Calculated properties

crystal	system	theory	average Fe–O(hydroxide) bond length [Å]	average iron–water bond length [Å]	average number of HBs donated to the outer solvating waters	average number of H-bonds accepted from outer-shell waters
Fe(OH)(H₂O)₅⁺ (aq)	OC-6 geometry, quintet	B3LYP-D4/C-PCM with 12 explicit outer waters	2.022	2.217	10.7	4.7